Computed values

With DFT (PBE), we obtain for the (001) surface of CoPtSi2 [P21] (9.6 Å film) an E$_{vac}$ − E$_{F}$ of 5.0 eV.
Calculations on the (11-20) surface of TaPbSe2 [P-6m2] (6.8 Å film) with PW91 yield an E$_{vac}$ − E$_{F}$ of 4.3 eV.
Calculations on a nanosheet of NbS$_{2}$ (niobium(IV) sulfide) [P6$_{3}$/mmc, No. 194] (3L) with r2SCAN meta-GGA yield an E$_{vac}$ − E$_{F}$ of 6.3 eV.
Calculations on a nanosheet of CuSnO$_{2}$ [P4mm, No. 99] (1L nanosheet) with PBE+D3(BJ) yield an E$_{vac}$ − E$_{F}$ of 5.1 eV.
With DFT (PBE), we obtain for the (100) surface of CoNiSi4 [C2/m] (18.7 Å film) an E$_{vac}$ − E$_{F}$ of 4.9 eV.
With optB86b-vdW, we obtain for a (10-10) surface slab of Ta$_{2}$NbP$_{3}$ (t$_{film}$ ≈ 10 Å, surface ∥ parent {11-20}_hex) an E$_{vac}$ − E$_{F}$ of 4.4 eV.
With DFT (PBE), we obtain for the (001) surface of MnP-type NiSi [Pnma] (8.4 Å film) an E$_{vac}$ − E$_{F}$ of 4.5 eV. As measured, NiSi (Pnma) has a work function of 4.84 eV (approximate value).
Calculations on a neutral Sn$_{\mathrm{Mg}}$ center in a sheet of SnMgTiTe$_{4}$ (calculated in a cell of 28 atoms) with DFT (PBE) (remark: doubtful) yield an E$_{vac}$ − E$_{F}$ of 4.9 eV.
With DFT (PBE), we obtain for the (11-20) surface of TaWN2 [P-6m2] (8.7 Å film) an E$_{vac}$ − E$_{F}$ of 4.5 eV.
With SCAN, we obtain for a neutral Sb-on-Te antisite (site 4 of 6) in a sheet of BiSb3Te6 (20-atom cell) an E$_{vac}$ − E$_{F}$ of 5.0 eV.
With DFT (PBE), we obtain for the (11-20) PtCuAl$_{3}$ surface [P3m1, No. 156] (8.5 Å slab) an E$_{vac}$ − E$_{F}$ of 4.6 eV.
With rev-vdW-DF2, we obtain for the (010) orthorhombic tungsten diphosphide surface (16.8 Å slab) an E$_{vac}$ − E$_{F}$ of 5.1 eV.
With DFT (PBEsol), we obtain for the (110) Ni$_{2}$GeSi surface [Pmm2, No. 25] (9.0 Å slab) an E$_{vac}$ − E$_{F}$ of 4.8 eV.
Calculations on the (010) surface plane of Cu$_{2}$GeSe$_{3}$ (copper germanium selenide) [Cc, No. 9] (6.0 Å slab) with r2SCAN meta-GGA yield an E$_{vac}$ − E$_{F}$ of 5.3 eV.
With DFT-LDA, we obtain for the (100) orthorhombic TaNi$_{3}$ surface (6.4 Å slab) an E$_{vac}$ − E$_{F}$ of 4.8 eV.
Calculations on a (100) surface slab of TiSi (titanium monosilicide) (thickness ≈ 11 Å, Nb substituted for the outermost Ti) with DFT (PBEsol) yield an E$_{vac}$ − E$_{F}$ of 3.9 eV.
Calculations on the (110) HfW surface [Pm-3m, No. 221] (7.0 Å slab) with r2SCAN meta-GGA yield an E$_{vac}$ − E$_{F}$ of 4.7 eV.
Calculations on the (10-10) beta-tritin tetranitride surface [P6$_{3}$/m, No. 176] (7.6 Å slab) with DFT (PBE) yield an E$_{vac}$ − E$_{F}$ of 5.7 eV.
With WC, we obtain for the (11-20) Ti$_{2}$CN surface [R-3m, No. 166] (4.5 Å slab) an E$_{vac}$ − E$_{F}$ of 3.5 eV.
With r²SCAN+D3(BJ), we obtain for a nanosheet of GeSSe [P3m1, No. 156] (3L) (remark: doubtful) an E$_{vac}$ − E$_{F}$ of 6.3 eV.
Calculations on the (110) surface of TiSiGe [F222] (8.4 Å film) with r2SCAN meta-GGA yield an E$_{vac}$ − E$_{F}$ of 4.0 eV.
Calculations on the (101) L10 NiPt surface (8.7 Å slab) with DFT (PBE) yield an E$_{vac}$ − E$_{F}$ of 5.3 eV.
With DFT-LDA, we obtain for the (110) RuCoAl$_{2}$ surface [P4/mmm, No. 123] (4.1 Å slab) (remark: doubtful) an E$_{vac}$ − E$_{F}$ of 4.9 eV.
With DFT-LDA, we obtain for the (010) surface of WMo [Cmmm] (4.4 Å film) an E$_{vac}$ − E$_{F}$ of 4.8 eV.